Simulation summary

reaction Ru(cymene)* + O* → Ru* + cyclo[C(CH(CH3)2)CHCHC(CH3)(O)CHCH]* on Ru(10-15), cymene: p-cymene by RPBE//rev-vdW-DF2 (remark: this method puts whole depositions too far uphill) => reaction energy E_rxn, non-interacting separate adsorbates 1.68 eV
otherwise H-passivated Ge(110) surface, reaction SiH3* → SiH* + H2(g) (elimination from an adsorbed fragment; the group's H leaves with one of its own H atoms) at two bonded surface atoms (Ge-SiH3 and Ge-H), 1.36 nm² simulation cell by HSE06-D3(BJ)//r2SCAN+rVV10 (remark: not checked against measurements) => reaction energy with products at infinite separation 1.98 eV, reaction energy to the adsorbed products, before desorption 1.89 eV, E_des of the gaseous product 0.09 eV
the reaction Al(iPr-amd)Cl* → Al(iPr-amd)* + Cl* on Al/Co-terminated CoAl(110), iPr-amd: N,N'-diisopropylacetamidinate by rev-vdW-DF2 (remark: this method puts whole depositions too far uphill; the program warned about an electronic state) => reaction energy E_rxn, non-interacting separate adsorbates -0.14 eV
CH3* dissociation to CH2* + H* at the (0001) surface of cobalt by optB88-vdW//rev-vdW-DF2 (remark: not checked against measurements) => reaction energy E_rxn, non-interacting separate adsorbates 0.14 eV
the reaction Sc(acac)3* → Sc(acac)2* + acac* on Al/Sc-terminated Al3Sc(111), acac: acetylacetonate by optB88-vdW//rev-vdW-DF2 (remark: this method puts whole depositions too far uphill) => reaction energy E_rxn, non-interacting separate adsorbates 0.08 eV
Al(CH3)Cl* → Al(CH3)* + Cl* on the Al-terminated Al3Ti(110) surface by RPBE//rev-vdW-DF2 (remark: this method puts whole depositions too far uphill) => reaction energy E_rxn, non-interacting separate adsorbates 0.19 eV
the reaction WO(C2H5)Cl3* → WO(C2H4)Cl3* + H* on W(110) by RPBE//rev-vdW-DF2 (remark: this method puts whole depositions too far uphill; a bond is so stretched that an adsorbate may be little more than its pieces) => reaction energy E_rxn, non-interacting separate adsorbates -0.44 eV
N2H4* dissociation to 2 NH2* on Mo(110) pre-covered with 6.2 Br atoms/nm², periodic surface cell of 1.12 square nanometres by optB88-vdW//rev-vdW-DF2 (remark: not checked against measurements) => reaction energy E_rxn, non-interacting separate adsorbates -2.60 eV
Al(CH3)3Br* → Al(CH3)2Br* + CH3* on Al-terminated γ-TiAl(110) by r2SCAN+rVV10//rev-vdW-DF2 (remark: this method puts whole depositions too far uphill; the slab's lower magnetic state isn't used) => reaction energy E_rxn, non-interacting separate adsorbates -0.55 eV
conversion of adsorbed H2O and adsorbed chlorine into adsorbed HCl and adsorbed OH on Cu(111) by rev-vdW-DF2 (remark: not checked against measurements) => reaction energy E_rxn, non-interacting separate adsorbates 1.13 eV
the reaction NiF2* → NiF* + F* on Ni-terminated δ-Ni2Si(100) (axes b < a < c) by RPBE//rev-vdW-DF2 (remark: this method puts whole depositions too far uphill; a pose with a barely broken bond is lower) => reaction energy E_rxn, non-interacting separate adsorbates -0.65 eV
clean NiAl(110) surface, reaction Hf(NMe2)4 → Hf(NMe2)3* + NMe2* (Hf(NMe2)4 = tetrakis(dimethylamido)hafnium), 0.92 nm² periodic slab model by RPBE//r2SCAN+rVV10 (remark: not checked against measurements) => final-state energy with products adsorbed, relative to reactants at infinite separation 1.39 eV
HF* → F* + H* on Al/Rh-terminated RhAl(110) by r2SCAN+rVV10//rev-vdW-DF2 (remark: not checked against measurements) => reaction energy E_rxn, non-interacting separate adsorbates -1.22 eV
Ir(C2H4)2* → Ir(C2H4)* + C2H4* step on the Si-terminated IrSi(011) surface, indexed with b < a < c by rev-vdW-DF2 (remark: this method puts whole depositions too far uphill) => reaction energy E_rxn, non-interacting separate adsorbates 0.09 eV
otherwise clean Si(001)-2×1, reaction CH3* + H* → CH4(g) (recombinative desorption) at the two atoms of one dimer (Si-CH3 and Si-H), 2.36 nm² cell by HSE06-D3(BJ)//r2SCAN+rVV10 (remark: not checked against measurements) => reaction energy with products at infinite separation 1.84 eV
the reaction AlCl* + H* → Al* + HCl* on Al-terminated Al3Ta(110) by r2SCAN+rVV10//rev-vdW-DF2 (remark: this method puts whole depositions too far uphill) => reaction energy E_rxn, non-interacting separate adsorbates 1.10 eV
a-Si3N4 with 4.3 NH2/nm² and 4.3 NH/nm², reaction N-H* + Hf(NMe2)4 → N-Hf(NMe2)3* + HNMe2 (Hf(NMe2)4 = tetrakis(dimethylamido)hafnium) at a full inhibitor layer of HCOOH (bound by HCOOH + NH2* → CHO2* + NH3; 4.3 per nm²), less one molecule per cell,, 1.16 nm² periodic slab model by HSE06-D3(BJ)//r2SCAN+rVV10 (remark: not checked against measurements; its edge-sharing tetrahedra may be unusually reactive; one patch of a glass that a learned potential made; other bonds change too; the separated products may be too high; the slab has a lower form) => E(separated products) − E(separated reactants) -1.81 eV
H atom transfer from adsorbed SiH2F to the Si-terminated C54-TiSi2(111) surface, leaving SiHF* by RPBE//rev-vdW-DF2 (remark: not checked against measurements) => reaction energy E_rxn, non-interacting separate adsorbates -0.32 eV
reaction iPr-amd* → CH3CH(CH3)NCCH3* + CH3CH(CH3)N* on Al-terminated θ-CuAl2(001), iPr-amd: N,N'-diisopropylacetamidinate by r2SCAN+rVV10//rev-vdW-DF2 (remark: not checked against measurements) => reaction energy E_rxn, non-interacting separate adsorbates -1.16 eV
SiCl2(CH3)2* dissociation to SiCl(CH3)2* + Cl* at the (111) surface of nickel by r2SCAN+rVV10//rev-vdW-DF2 (remark: not checked against measurements) => reaction energy E_rxn, non-interacting separate adsorbates -1.42 eV
SiO2(101) surface in the α-cristobalite phase with a silanol number of 4.9 OH/nm² (single silanols), etch step (*O)3Ti(OH) + HF(g) + H2O(g) → (*O)3TiF + H2O(g) + H2O(g) (HF replacing OH, with H2O as the proton's relay; Ti in place of the reacting Si atom), lateral cell size: 1.63 nm² by HSE06-D3(BJ)//r2SCAN+rVV10 (remark: not checked against measurements) => net energy change from isolated reactants to isolated products -0.40 eV, E(adsorbed products) − E(separated reactants) -1.71 eV, total desorption energy of the two gaseous products 1.31 eV
surface reaction TaNCl(ads) → TaCl(ads) + N(ads) on ε-TaN(10-11) with N termination by r2SCAN+rVV10//rev-vdW-DF2 (remark: this method puts whole depositions too far uphill) => reaction energy E_rxn, non-interacting separate adsorbates 1.03 eV
SiCl2F2* → SiCl2F* + F* on the Si-terminated NiSi2(111) surface by r2SCAN+rVV10//rev-vdW-DF2 (remark: not checked against measurements) => reaction energy E_rxn, non-interacting separate adsorbates -0.80 eV
SiCl4* → SiCl3* + Cl* on the Si-terminated CoSi2(111) surface by optB88-vdW//rev-vdW-DF2 (remark: not checked against measurements) => reaction energy E_rxn, non-interacting separate adsorbates -0.73 eV